formula & space group & method & result \\
\hline
cubic HfZr$_{3}$N$_{4}$ (hafnium zirconium nitride) & Pm-3m & r2SCAN & Hf–N nearest-neighbor distance 2.29 angstrom; Zr–N nearest-neighbor distance 2.29 angstrom \\
tetragonal Fe-Rh-Pd compound FeRhPd & I4mm & r2SCAN & Fe–Rh nearest-neighbor distance 2.53 angstrom; Fe–Pd nearest-neighbor distance 2.64 angstrom \\
MgIn4S7 & P-3m1 & r2SCAN+rVV10 & In–S nearest-neighbor distance 2.51 angstrom; Mg–S nearest-neighbor distance 2.63 angstrom \\
triclinic Cr$_{2}$Ti$_{3}$NbP$_{6}$O$_{24}$ & P1 & r2SCAN+U & P–O nearest-neighbor distance 1.50 angstrom; Nb–O nearest-neighbor distance 1.92 angstrom; Ti–O nearest-neighbor distance 1.96 angstrom; Cr–O nearest-neighbor distance 2.10 angstrom \\
cubic Rb$_{2}$TlRhCl$_{6}$ (rubidium thallium rhodium chloride) & Fm-3m & r2SCAN+rVV10 & Rh–Cl nearest-neighbor distance 2.35 angstrom; Tl–Cl nearest-neighbor distance 2.89 angstrom; Rb–Cl nearest-neighbor distance 3.71 angstrom \\
tetragonal Zr-Ni-Al compound Zr$_{2}$NiAl$_{8}$ & P4/mmm & r2SCAN & Ni–Al nearest-neighbor distance 2.43 angstrom; distance between nearest aluminum atoms 2.63 angstrom; Zr–Al nearest-neighbor distance 2.86 angstrom \\
rhombohedral CuBa$_{2}$O$_{2}$Br & R-3m & r2SCAN+rVV10 & Cu–O nearest-neighbor distance 1.79 angstrom; Ba–O nearest-neighbor distance 2.57 angstrom; Ba–Br nearest-neighbor distance 3.43 angstrom \\
monoclinic Sr$_{2}$CaIrO$_{6}$ (strontium calcium iridium oxide) & P2$_{1}$/c & r2SCAN & Ir–O nearest-neighbor distance 1.93 angstrom; Ca–O nearest-neighbor distance 2.27 angstrom; Sr–O nearest-neighbor distance 2.52 angstrom \\
tetragonal Ca-Y-In compound CaY$_{2}$In$_{3}$ & P4/mmm & r2SCAN & Y–In nearest-neighbor distance 3.25 angstrom; Ca–In nearest-neighbor distance 3.29 angstrom \\
cubic ScFe$_{4}$P$_{12}$ (scandium iron phosphide) & Im-3 & r2SCAN & Fe–P nearest-neighbor distance 2.22 angstrom; Sc–P nearest-neighbor distance 2.94 angstrom \\
monoclinic AgBr$_{2}$Cl & Cm & r2SCAN+rVV10 & distance between nearest bromine atoms 2.46 angstrom; Br–Cl nearest-neighbor distance 2.59 angstrom; Ag–Cl nearest-neighbor distance 2.64 angstrom \\
tetragonal Ni-Pt-Sn compound Ni$_{5}$PtSn$_{2}$ & I4/mmm & r2SCAN & distance between nearest nickel atoms 2.65 angstrom; Ni–Pt nearest-neighbor distance 2.65 angstrom; Ni–Sn nearest-neighbor distance 2.65 angstrom \\